Computed values

trinickel boride in Pnma, interstitial copper | r²SCAN | change in total magnetic moment of the cell on adding one Cu atom: 0.00 μ_B